formula & system & functional & remark & log10 of the forward rate constant in s⁻¹ (200 °C) & log10 of the forward rate constant in s⁻¹ (300 °C) & log10 of the forward rate constant in s⁻¹ (400 °C) \\
\hline
decomposition of surface-bound CH3CH2I to surface-bound CH3CHI and H on Rh(111) with 3.0 coadsorbed CH2CHCH2 per nm² & 1.01 nm² cell & harmonic transition-state theory on rev-vdW-DF2 & this method missed its lab check on clean surfaces' barriers; the barrier may be too high, as the path starts above the reactants' lowest state & 2.9 & 4.5 & 5.7 \\